First-principles data

DFT-r2SCAN predicts that alpha-TeO2 in P41212 has a density of 5.86 g/cm³, an energy above competing phases of -63 meV/atom and a cohesive energy of 3.71 eV/atom. In experiments on it, the density is 6.02 g/cm³ (α) and the cohesive energy is 3.57 eV per atom (heats of formation). DFT-r2SCAN predicts that spinel Co3Se4 in Fd-3m has a density of 6.58 g/cm³, an energy above competing phases of -21 meV/atom and a cohesive energy of 3.81 eV/atom. Measurements on it find a density of 6.17 g/cm³ (bornhardtite). DFT-r2SCAN predicts that orthorhombic Mn$_{4}$Ir$_{3}$Ge (manganese iridium germanide) in Pmmm has a density of 12.94 g/cm³, an energy above competing phases of 96 meV/atom, a cohesive energy of 5.10 eV/atom and a states at Fermi level of 0.40 per eV per atom. r2SCAN+rVV10 gives monoclinic GeTaS$_{4}$ in C2/m a density of 4.77 g/cm³, an energy above competing phases of 105 meV/atom, a cohesive energy of 4.82 eV/atom and a states at Fermi level of 0.12 per eV per atom. r2SCAN+rVV10 gives triclinic BiGeSe$_{4}$ in P$\bar{1}$ a density of 5.51 g/cm³, an energy above competing phases of 101 meV/atom and a cohesive energy of 3.14 eV/atom. r2SCAN+rVV10 predicts that monoclinic Hg$_{4}$ThSe$_{7}$ (mercury thorium selenide) in C2 has a density of 7.40 g/cm³ and a cohesive energy of 2.91 eV/atom. r2SCAN+rVV10 predicts that HgZn2In4Se9 in P1 has a density of 5.77 g/cm³, an energy above competing phases of 11 meV/atom and a cohesive energy of 3.10 eV/atom. DFT-r2SCAN predicts that monoclinic BaCr$_{2}$SnS$_{5}$ (barium chromium tin sulfide) in P2$_{1}$/c has a density of 3.83 g/cm³, an energy above competing phases of 29 meV/atom and a cohesive energy of 4.24 eV/atom. r2SCAN+rVV10 predicts that Re3Se4Cl in P-1 has a density of 8.49 g/cm³, an energy above competing phases of -35 meV/atom and a cohesive energy of 5.09 eV/atom. r2SCAN+U gives orthorhombic KCuNiF$_{6}$ (potassium copper nickel fluoride) in Pnma a density of 3.54 g/cm³ and an energy above competing phases of 4 meV/atom. DFT-r2SCAN predicts that tetragonal BaCuTeF in P4/nmm has a density of 6.27 g/cm³, an energy above competing phases of -10 meV/atom and a cohesive energy of 4.41 eV/atom. r2SCAN+rVV10 predicts that tetragonal Ga$_{2}$SiTe$_{5}$ in P4$_{3}$ has a density of 5.10 g/cm³, an energy above competing phases of 12 meV/atom and a cohesive energy of 3.19 eV/atom. DFT-r2SCAN gives orthorhombic Ir$_{2}$Si$_{3}$ (iridium silicide) in Pnma a density of 10.76 g/cm³, an energy above competing phases of 47 meV/atom, a cohesive energy of 6.29 eV/atom and a states at Fermi level of 0.12 per eV per atom. r2SCAN+rVV10 gives triclinic Ni(NH$_{2}$SO$_{3}$)$_{2}$·4H$_{2}$O in P$\bar{1}$ a density of 2.27 g/cm³, an energy above competing phases of 59 meV/atom and a cohesive energy of 3.87 eV/atom. DFT-r2SCAN predicts that Ti$_{3}$SiC$_{2}$ MAX phase has a density of 4.51 g/cm³, an energy above competing phases of -9 meV/atom, a cohesive energy of 6.59 eV/atom and a states at Fermi level of 0.36 per eV per atom. Experiment gives Ti3SiC2 (P63/mmc) a density of 4.4 g/cm³. DFT-r2SCAN predicts that monoclinic Co$_{2}$Ru$_{5}$ intermetallic in C2/m has a density of 11.57 g/cm³, an energy above competing phases of 24 meV/atom, a cohesive energy of 5.82 eV/atom and a states at Fermi level of 0.81 per eV per atom. r2SCAN+U+rVV10 predicts that VF5 in P21 (no spin) has a density of 2.97 g/cm³. r2SCAN+rVV10 gives monoclinic ZrSeF$_{2}$ in P2/m a density of 5.02 g/cm³, an energy above competing phases of 77 meV/atom and a cohesive energy of 5.68 eV/atom. DFT-r2SCAN gives Mg2Ta2O5 in P-1 a density of 8.06 g/cm³ and an energy above competing phases of 110 meV/atom. DFT-r2SCAN gives monoclinic Ba$_{4}$CuN$_{3}$ (barium copper nitride) in C2/m a density of 5.64 g/cm³, an energy above competing phases of 71 meV/atom and a cohesive energy of 3.81 eV/atom. r2SCAN+rVV10 predicts that trigonal Ag$_{3}$SbO$_{3}$ in P$\bar{3}$1m has a density of 7.79 g/cm³, an energy above competing phases of 19 meV/atom, a cohesive energy of 3.81 eV/atom and a states at Fermi level of 0.08 per eV per atom. r2SCAN+U gives monoclinic NiPd$_{2}$F$_{6}$ (nickel palladium fluoride) in P2$_{1}$/c a density of 5.50 g/cm³ and an energy above competing phases of 13 meV/atom. DFT-r2SCAN gives orthorhombic V$_{2}$GaSn intermetallic in Cmmm a density of 6.39 g/cm³, an energy above competing phases of 109 meV/atom, a cohesive energy of 3.97 eV/atom and a states at Fermi level of 0.37 per eV per atom. DFT-r2SCAN predicts that monoclinic Mn$_{2}$Au$_{3}$Si (manganese gold silicide) in P2$_{1}$/m has a density of 11.21 g/cm³, a cohesive energy of 3.76 eV/atom and a states at Fermi level of 0.264 per eV per atom. r2SCAN+rVV10 gives monoclinic CsBi$_{5}$Co$_{6}$O$_{17}$ (cesium bismuth cobalt oxide) in C2 a density of 6.65 g/cm³, an energy above competing phases of 171 meV/atom and a cohesive energy of 4.40 eV/atom. DFT-r2SCAN gives monoclinic YScMnNiIr in P2$_{1}$/c a density of 8.02 g/cm³, an energy above competing phases of 27 meV/atom, a cohesive energy of 5.23 eV/atom and a states at Fermi level of 0.50 per eV per atom. DFT-r2SCAN predicts that orthorhombic Y$_{3}$InN$_{4}$ (yttrium indium nitride) in Pmn2$_{1}$ has a density of 6.08 g/cm³, an energy above competing phases of 27 meV/atom, a cohesive energy of 5.71 eV/atom and a states at Fermi level of 0.00 per eV per atom. r2SCAN+rVV10 predicts that tetragonal AgI (silver iodide) in P$\bar{4}$2$_{1}$m has a density of 6.71 g/cm³, an energy above competing phases of 32 meV/atom and a cohesive energy of 2.55 eV/atom. Measurements on AgI (iodargyrite, P63mc) find a density of 5.683 g/cm³ (X-ray). Measurements on AgI (phase not stated) find a cohesive energy of 453.23 kJ/mol (enthalpy of atomisation at 298.15 K). DFT-r2SCAN predicts that O3-type NaCrS$_{2}$ in R$\bar{3}$m has a density of 3.23 g/cm³, an energy above competing phases of -106 meV/atom and a cohesive energy of 3.89 eV/atom. In experiments on it, the density is 3.3 g/cm³ (caswellsilverite, calculated from cell, X-ray). DFT-r2SCAN gives triclinic CaBi$_{2}$SiO$_{6}$ in P1 a density of 6.72 g/cm³, an energy above competing phases of 22 meV/atom and a cohesive energy of 5.10 eV/atom. DFT-r2SCAN gives orthorhombic Ba$_{2}$AgTaO$_{5}$ (barium silver tantalum oxide) in Cmmm a density of 7.31 g/cm³, an energy above competing phases of 40 meV/atom and a cohesive energy of 5.92 eV/atom. DFT-r2SCAN gives trigonal ordered In$_{2.5}$Al$_{0.5}$O$_{2}$ in P$\bar{3}$m1 a density of 6.70 g/cm³, an energy above competing phases of 53 meV/atom, a cohesive energy of 4.24 eV/atom and a states at Fermi level of 0.15 per eV per atom.